Simulation summary

compound, symmetry, system, theory, remark, result, experiment
In3N2, "R-3m, No. 166", -, r2SCAN+D3(BJ), without LO-TO splitting, highest optical phonon frequency at Γ 473 cm-1, -
CsLi2TeBr, I4mm, -, PET-OMAD-S (machine-learned potential), -, minimum optical phonon frequency ω_min at the Γ point (imaginary modes negative) 48.44 cm-1; mean phonon thermal conductivity κ_ph at a temperature of 300 K 0.637 W m⁻¹ K⁻¹; in-plane (⊥ c) lattice thermal conductivity at 300 K 0.798 W m⁻¹ K⁻¹; lattice contribution to the c-axis thermal conductivity at 300 K 0.314 W m⁻¹ K⁻¹; average lattice thermal conductivity of the isotopically pure crystal at 300 K 0.644 W m⁻¹ K⁻¹, -
Nb3Rh, Pm-3n, "+1% uniaxial strain along [110], other dimensions held", PET-OMat-S (machine-learned potential), -, energy difference ΔE with respect to the unstrained lattice 1.722 meV/atom; uniaxial tensile stress (negative in compression) 3.154 GPa, -
Al2GaZn2, "P-3m1, No. 164", -, GGA-PBEsol, -, ΔE_f 0.14 eV per atom, -
Zn2STe, "P3m1, No. 156", -, r2SCAN+SOC, -, calculated band-gap energy 0.41 eV, ZnS0.5Te0.5 (alloy): band gap = 2.36 eV
SnAuAs, "P3m1, No. 156", -, DFT-LDA, -, ΔE_f -0.08 eV per atom, -
PbSnLa2O2, "P4mm, No. 99", -, rev-vdW-DF2, doubtful: it includes the strain energy of another functional's geometry, mixing enthalpy with respect to P4/nmm LaSnO and P4/nmm LaPbO 3.282 meV/atom, -
RuSrTeO6, "P312, No. 149", at 5 GPa, vdW-DF2, -, highest spin magnetic moment among all atomic sites 1.475 Bohr magnetons, -